Computed values

MoSeS [P-6m2]
functional: r²SCAN+rVV10
enthalpy of formation: -0.86 eV atom⁻¹

Ba4MnSb3O12 [Im-3m, No. 229]
functional: r²SCAN+U
enthalpy of formation: -2.42 eV atom⁻¹

CaRuO3 [P6322]
functional: r2SCAN
enthalpy of formation: -2.01 eV atom⁻¹

BiInO4 [P2/c, No. 13]
functional: r2SCAN
enthalpy of formation: -1.30 eV atom⁻¹

Sr2Pb2DyCu3O8 [P4/mmm, No. 123]
functional: r2SCAN
enthalpy of formation: -1.93 eV atom⁻¹

Rb2NpO2Br4 [C2/m]
functional: r²SCAN+rVV10
enthalpy of formation: -2.14 eV atom⁻¹

K4V2O7 (potassium pyrovanadate) [C2/m, No. 12]
functional: r2SCAN
enthalpy of formation: -2.47 eV atom⁻¹

MgCrSF5 [P-1]
functional: r²SCAN+U
enthalpy of formation: -2.78 eV atom⁻¹

BaSrPdO3 [C2/m, No. 12]
functional: r2SCAN
enthalpy of formation: -2.24 eV atom⁻¹

AuSn2As3 [Cc, No. 9]
functional: r²SCAN+rVV10
enthalpy of formation: -0.03 eV atom⁻¹

Y2Cr2C3 [C2/m, No. 12]
functional: r2SCAN
enthalpy of formation: -0.35 eV atom⁻¹

HfZrO4 (HZO) [I4_1md, No. 109]
functional: r2SCAN
enthalpy of formation: -3.73 eV atom⁻¹